Simulation summary

According to DFT (LDA), antipolar orthorhombic (Pbca) ZrO2 with B on 12.5% of the cation sites and compensating vacancies on 3.12% of the O sites (stress-free, one quasi-random Zr28B4O62 cell) (remark: not checked against measurements; the polar phase is strongly distorted) has a relative energy with respect to the ferroelectric Pca2_1 phase of 4.0 meV per formula unit.